Simulation summary

The (100) surface of IrCu in C2/m (10.7 Å film) was studied in vdW-DF (remark: doubtful: it includes the strain energy of another functional's geometry), where its surface energy equals 1.7 J/m². Within DFT-r2SCAN, an As-for-N substitution (As_N) in MgHf3N in Cmcm (25% As) is found to have a lattice constant a of 3.404 Å, a lattice constant b of 11.75 Å, a lattice constant c of 9.410 Å, a mean distance from the doped site to its 6 nearest neighbours of 2.542 Å and a change in volume per atom of 6.042 %. Cu2CdGeS3Se in Cm was studied in DFT-HSE06, where its lattice constant a equals 7.912 Å, its lattice constant b equals 7.884 Å, its lattice constant c equals 6.630 Å, its density equals 4.844 g/cm³, its mean distance to the nearest neighbour equals 2.316 Å and its β of the conventional cell equals 126.1 °. KScSeTe in R3m was studied in DFT (LDA), where its hole mass (harmonic mean over directions) equals 0.308 m_e. Within WC, Pb3S2Se (010) in P21/m (6.0 Å film) is found to have an electron affinity of 3.0 eV. Within PET-OMat-S (machine-learned potential), HfNiSi2 in P4/nmm is found to have an elastic constant C44 of 111.3 GPa, a Poisson's ratio (Hill average) of 0.245, a longitudinal speed of sound in a polycrystal of 5.604 km/s, a transverse speed of sound in a polycrystal of 3.258 km/s and an elastic Debye temperature of 437.1 K. Nb on a lattice site (Nb_Al) in hcp aluminium in P63/mmc (5.56% Nb) was studied in PBEsol+DMFT, where its largest lasting moment of a d shell in the paramagnet equals 0.057 μB and its largest instantaneous moment of a d shell equals 1.752 μB. Ba9Bi2AsO3 in P-3m1 was studied in DFT-PBEsol, where its energy of formation equals -1.6 eV per atom. MgSc2Hf (10-10) in R-3m (3.7 Å film) was studied in DFT-r2SCAN (remark: doubtful: the cells may differ in a second way, such as a distortion that only some of them made, so their differences needn't come from the stated change), where its mean distance to the nearest neighbour equals 2.989 Å and its shortest distance between two atoms equals 2.871 Å. Within B1WC, In2Al5As6Sb in Cm is found to have a calculated widest gap near the Fermi level of 0.485 eV and a calculated gap between filled and empty levels of 0.485 eV. Within DFT-PBEsol, Mo4BSi (101) in P4/mcc (7.4 Å film) is found to have a work function of 4.4 eV. A Ge-for-Bi substitution (Ge_Bi) (site 3 of 4) in Bi4Sb2S2Te7 in P1 (1 in 8) was studied in HSE06+D3(BJ) (remark: doubtful: it includes the strain energy of another functional's geometry), where its substitution energy equals 0.8 eV. ordered In0.2Ga0.2Al0.6As0.6Sb0.4 in C222 was studied in DFT-HSE06, where its energy of formation equals -0.4 eV per atom. An Ag-for-Cu substitution (Ag_Cu) in KCuBi2S4 in P21 (1 in 4) was studied in DSH+SOC, where its calculated widest gap near the Fermi level equals 1.034 eV and its calculated gap between filled and empty levels equals 1.034 eV. Within HISS, a Pb-for-Si substitution (Pb_Si) in L21 Co2FeSi (1 in 8) is found to have a density of states within about 0.4 eV of the Fermi level of 0.112 states/eV per atom, a spin polarisation near the Fermi level of 91.81 %, a net spin moment of the cell of 48 μB and a largest spin moment on one atom of 3.388 μB. Within DFT-r2SCAN, a Sb-for-Ge substitution (Sb_Ge) in HfTi2GeO8 in Pmm2 (1 in 4) is found to have a lattice constant a of 3.815 Å, a lattice constant b of 3.829 Å, a lattice constant c of 9.869 Å, a mean distance from the doped site to its 6 nearest neighbours of 1.982 Å and a change in volume per atom of 1.427 %. Within HISS+SOC, the neutral S vacancy (V_S) (site 4 of 6) in HfSn4S6Se4 in P3m1 (45-atom cell) is found to have a calculated widest gap near the Fermi level of 1.117 eV and a calculated gap between filled and empty levels of 1.117 eV. Within DFT-r2SCAN, a neutral Au-on-Ti antisite (8-fold site) in Ti2Pd2Au2InAl in P-4m2 (32-atom cell, from the pure elements) is found to have a defect formation energy of 1.5 eV. Mg2Al2Se3Te2 in P-3m1 was studied in GAM (remark: doubtful: it includes the strain energy of another functional's geometry), where its energy of formation equals -0.3 eV per atom. CaMgGa3 in I-4m2 was studied in r2SCAN+D4, where its volume equals 20 Å³ per atom. LaPdGeP in P4/nmm was studied in vdW-DF-cx, where its density of states within about 0.2 eV of the Fermi level equals 0.511 states/eV per atom. TaSn2S2Se4 in P3m1 was studied in vdW-DF-cx, where its density of states within about 0.4 eV of the Fermi level equals 0.262 states/eV per atom. Within DFT-PBEsol, the neutral Ta vacancy (V_Ta) (site 1 of 4) in Ta5MoN6 in P-6 (36-atom cell, from the pure elements) is found to have a defect formation energy of 3.1 eV. Within DFT-r2SCAN, Sc4IrCu2Zn in R-3m is found to have a density of states within about 0.4 eV of the Fermi level of 0.622 states/eV per atom. Within DFT-HSE06, a film, in (001) orientation, of Ni2AuCu8 (about 11 Å thick (on the ordered crystal's own axes), with Pt for the outermost Cu) is found to have a work function of 4.7 eV. Mg2InBi (100) in Pmmn (10.6 Å film) was studied in r2SCAN+D4+SOC (remark: doubtful: the cells may differ in a second way, such as a distortion that only some of them made, so their differences needn't come from the stated change), where its density of states within about 0.2 eV of the Fermi level equals 0.430 states/eV per atom. Within DFT (LDA), a neutral Ta vacancy in Ta4Co5Sb5 in I-4 (28-atom cell) is found to have a net spin moment of the cell of 1.006 μB and a largest spin moment on one atom of 0.410 μB. YIr4Ga6 in I-42m was studied in DFT-PBEsol, where its lowest optical phonon at the zone centre (negative if imaginary) equals 63.92 cm⁻¹. Within mBEEF, CsGdCdSe3 in Cmcm is found to have a largest spin moment on one atom of 6.837 μB. Within OFR2, a W-for-Ta substitution (W_Ta) in Ta2MoPd in P4/mmm (1 in 16) is found to have a density of states within about 0.4 eV of the Fermi level of 0.802 states/eV per atom. The neutral W vacancy (Vac_W) (next to 6 Te) in ordered WVS2.5Te1.5 in P3m1 (36-atom cell) was studied in PBEsol+DMFT, where its largest lasting moment of a d shell in the paramagnet equals 0.676 μB and its largest instantaneous moment of a d shell equals 1.940 μB. Within DFT-HSE06, Y3ScAg2 (110) in P4/mmm (10.0 Å film) is found to have a density of states within about 0.2 eV of the Fermi level of 0.746 states/eV per atom.